1. Al₈Ta₆O₂₇F (P1, triclinic): r2SCAN incompressibility 214 GPa